crystal & space group & functional & theoretical bandgap energy [eV] \\
\hline
AgNi2InSb & P3m1 & vdW-DF-cx & 0.00 \\